DFT results

Sn2GeSi(0 0 1) surface (P21/m), H-passivated thin film, t = 14.0 Å; DFT-HSE06; ionization potential (IP): 4.78 eV
MgCdS2(0 1 0) surface (Cm), 6.1 Å thick film; DFT-PBEsol; ionization potential (IP): 6.07 eV
CeS2(1 0 0) surface (P4/nmm), 12.0 Å thick film; DFT-HSE06 (remark: doubtful: this k-mesh is coarse for a metal); ionization potential (IP): 6.91 eV
HgZnSeTe(1 0 0) surface (Pmn21), 4.3 Å thick film; DFT (LDA); ionization potential (IP): 5.50 eV
CoTeI, neutral I vacancy in a sheet, simulation box of 36 atoms; DFT-r2SCAN (remark: doubtful); ionization potential (IP): 4.75 eV
KNaZnO2(0 0 1) surface (C2/c), 6.7 Å thick film; DFT-PBEsol; ionization potential (IP): 3.81 eV
ZnBi2F8 (C2/m), (010) surface, 3.7 Å film; DFT-r2SCAN; ionization potential (IP): 7.76 eV
Sn3Ge2Si(1 0 0) surface (I-4m2), H-passivated thin film, t = 8.6 Å; DFT (LDA); ionization potential (IP): 4.45 eV
MgZn3SSe3 (P3m1), (11-20) surface, 6.0 Å film; DFT-PBEsol; ionization potential (IP): 6.01 eV
Al6PAs5(0 1 0) surface (Cm), 18.0 Å thick film; r2SCAN+D3(BJ); ionization potential (IP): 5.69 eV
Mg2HgZnSe4(1 0 0) surface (I-42m), 8.9 Å thick film; HSEsol; ionization potential (IP): 6.03 eV
KNa4I5(1 0 0) surface (Immm), 6.9 Å thick film; DFT-HSE06; ionization potential (IP): 5.98 eV
K2CaSn2S4(0 1 0) surface (C2/m), 6.0 Å thick film; r2SCAN+rVV10; ionization potential (IP): 4.29 eV
Al5P4Sb(0 1 0) surface (Cm), 4.0 Å thick film; HSE12s; ionization potential (IP): 6.25 eV
AgOF, slab cut parallel to the (010) plane, ~10 Å thick, indexed on the ordered crystal's axes, outermost Ag replaced by Au; vdW-DF-cx; ionization potential (IP): 5.80 eV
CdZnS2(1 1 0) surface (Pmc21), 10.2 Å thick film; HISS; ionization potential (IP): 6.91 eV
BaHAt (P4/nmm), (100) surface, 11.8 Å film; DFT-PBEsol; ionization potential (IP): 4.39 eV
CsAlSe2 (Ama2), (110) surface, 11.0 Å film; DFT-r2SCAN (remark: doubtful: the cells may differ in a second way, such as a distortion that only some of them made, so their differences needn't come from the stated change); ionization potential (IP): 5.28 eV
wolframite-type GaNbO4(0 0 1) surface, 4.9 Å thick film; TM; ionization potential (IP): 7.03 eV
SrCaZn2Si2 (P-3m1), (11-20) surface, 10.5 Å film; DFT-PBEsol; ionization potential (IP): 3.15 eV
Ag3Te (P63/mmc), (0001) surface, 4.7 Å film; r2SCAN+SOC; ionization potential (IP): 4.17 eV
CdHgS2(11-20) surface (P3m1), 10.4 Å thick film; HSE12s; ionization potential (IP): 6.38 eV
SnGeS2Se2 (P21/m), ultrathin sheet, number of layers: 2; rVV10; ionization potential (IP): 6.00 eV
InGa4As4Sb(1 0 0) surface (Imm2), 4.1 Å thick film; DFT-HSE06; ionization potential (IP): 5.30 eV